At the DFT-PBEsol level, hexagonal K5AgS3 [P-62m] shows an electron effective mass of 0.31 m₀.

According to PET-OMat-S (machine-learned potential), monoclinic Si [C2/m] has an elastic-constant Debye temperature TD of 578.2 K. In the lab, Si (diamond, Fd-3m) shows a Debye temperature of 640 K (300 K).